Computed values

When the (11-20) face of Co2Pd3Ni (#156) (7.9 Å film) is calculated with r²SCAN, the net magnetization is 0.95 μ_B/atom.

When SrAg2Bi2 (#129) is calculated with PBEsol, the density of states N(E) averaged over approximately EF ± 0.2 eV is 0.268 states/eV per atom.

We ran LDA on a neutral Hf vacancy defect (VHf) (site 3 of 3) in Hf3Zr2CN4 (#160) (30-atom cell) and found that its density of states N(E) averaged over approximately EF ± 0.4 eV is 0.219 states/eV per atom.

When Pt3Sn4 (#12) is calculated with PET-OMat-S (machine-learned potential), the bulk modulus B is 95 GPa.